DFT results

With r²SCAN+D4, we obtain for schmitterite (UTeO5) a total magnetic moment per atom of 0.00 μB/atom.

Calculations on InGaAl2Te6 [P1] with HSE06 yield a cell volume per atom of 33.6 Å^3/atom.

Calculations on rhombohedral Mn3Ge2O25P6 [R-3] with r²SCAN+U yield a highest magnetic moment on any atom of 2.56 μB, a saturation magnetization of 0.00 T and an energy of the lowest non-ferromagnetic order relative to the ferromagnetic state of -7 meV per magnetic atom.

With r2SCAN, we obtain for hexagonal Sc3K3PoSe5 [P-62m] a calculated band-gap energy of 1.52 eV.

Calculations on rhombohedral Sb8O9 [R3m] with r²SCAN+rVV10 yield a cell volume per atom of 20.1 Å^3/atom.

With r²SCAN+rVV10, we obtain for the neutral V_Sb defect in rhombohedral CaSb2Te4 [R-3m] a M_tot(with vacancy) − M_tot(pristine) of 0.00 μB.

Calculations on tetragonal Co8Fe7Te2 [P4mm] with r2SCAN yield a formation energy from the elements of -0.12 eV/atom.

Calculations on a (310) slab of orthorhombic Ge2MoO6 [Pbcn] with r²SCAN+U yield an E_surf of 1.17 J m⁻².

With r2SCAN, we obtain for rhombohedral Ni13Ca3Sr [R3m] (remark: the magnetic order is undecided) a highest magnetic moment on any atom of 0.58 μB, a saturation magnetization of 0.00 T, a magnitude of the spin polarisation of the Fermi-level density of states of 0.00 % and an energy of the lowest non-ferromagnetic order relative to the ferromagnetic state of -1 meV per magnetic atom.

Calculations on monoclinic In2Au15Cu2Nb [C2/m] with HSE06 yield a total magnetic moment per atom of 0.00 μB/atom.

Calculations on Zr3MoN4 [Pm-3m] with r2SCAN yield an elastic shear modulus of 144 GPa and a Young's modulus (Y) of 365 GPa.

Calculations on orthorhombic Nd4Ca5Ge10 [Cmmm] with a learned potential, on a structure that the potential relaxed and DFT didn't yield a volume of the MLFF-optimized structure without DFT optimization of 24.12 Å^3/atom, a MLFF formation energy E_form of the MLFF-optimised structure without DFT re-optimisation of -0.722 eV/atom and a machine-learned force field energy above the hull of competing phases (MLFF-optimised geometry, not optimised by DFT) of 38 meV atom⁻¹.

With r²SCAN+rVV10, we obtain for orthorhombic AlInLiSbO6 [Pna2_1] a formation energy from the elements of -2.21 eV/atom.

Calculations on WSb2O6 [P21] with r²SCANh yield a total magnetic moment per atom of 0.00 μB/atom.

Calculations on rhombohedral InScSi2Se6 [R3] with G₀W₀@r²SCAN (with r²SCAN's spin-orbit coupling added) yield a calculated G0W0+SOC direct band gap of 2.70 eV and a calculated energy of the minimum direct gap above Eg in G₀W₀ with SO coupling of 0.24 eV.

Calculations on DyAl3C3 [Pnma] with r²SCAN+rVV10 yield an elastic shear modulus of 147 GPa and a Young's modulus (Y) of 342 GPa.

With HSE06, we obtain for triclinic Sn7MoMg8Sb15I [P1] a calculated band-gap energy of 0.57 eV.

With r²SCAN+rVV10, we obtain for rhombohedral Mo2Ta2O11 [R-3m] an electron self-trapping energy of 0.27 eV, a depth of the electron polaron state below the conduction band minimum of 1.30 eV and an electron self-trapping energy at a metal or metalloid site of 0.27 eV.

With r2SCAN, we obtain for monoclinic Mo35TaN19 [Cm] a calculated band-gap energy of 0.00 eV.

Calculations on orthorhombic BeSiN2 [Pmc2_1] with r2SCAN yield a bulk modulus B of 242 GPa.

Calculations on MnNi6Ir [Fm-3m] with r2SCAN yield a highest magnetic moment on any atom of 3.72 μB, a saturation magnetization of 1.16 T, a magnitude of the spin polarisation of the Fermi-level density of states of 59 % and an energy of the lowest non-ferromagnetic order relative to the ferromagnetic state of 56 meV per magnetic atom.

Calculations on the (001) surface of TiSiAs [P4/nmm] (slab: large) with RPBE yield a RPBE-calculated adsorption energy E_ads for CO of -0.33 eV.

Calculations on orthorhombic Tm3AsSe2 [Immm] with r2SCAN yield a cell volume per atom of 22.8 Å^3/atom.

Calculations on the (010) surface of Ti2AlB2 [Cmmm] with BEEF-vdW, on RPBE's structures yield a ΔE_OH* (BEEF-vdW) of -1.95 eV, a ΔE_ads of Cl* (DFT, BEEF-vdW) of -2.60 eV and a difference in adsorption energies (Cl minus OH) at the BEEF-vdW level of -0.66 eV.

With r2SCAN, we obtain for Zr19Te36 [P-3m1] a cell volume per atom of 31.5 Å^3/atom.

With r2SCAN, we obtain for orthorhombic ZrSr2GeO6 [Ima2] a calculated density of 5.52 g/cm3, an energy relative to competing phases of 67 meV atom⁻¹ and a cohesive energy per atom of 6.01 eV/atom.

Calculations on triclinic TiGeF6 [P1] with r2SCAN yield a formation energy from the elements of -3.09 eV/atom.

With r²SCAN+D4, we obtain for TaSe2 [R-3m] a formation energy from the elements of -0.93 eV/atom.

With HSE06, we obtain for triclinic Ta7AuSr12O32 [P1] a calculated E_gap with SO coupling of 3.49 eV, a calculated density of 6.28 g/cm3 and an energy relative to competing phases of 91 meV atom⁻¹.

Calculations on cubic Ru2NbSc [F-43m] with r2SCAN yield a formation energy from the elements of -0.03 eV/atom.

Calculations on FeGaCrO4 [P4122] with r2SCAN yield a formation energy from the elements of -1.99 eV/atom.

With r2SCAN, we obtain for tetragonal W2Si3 [I4/mmm] an elastic shear modulus of 75 GPa and a Young's modulus (Y) of 204 GPa.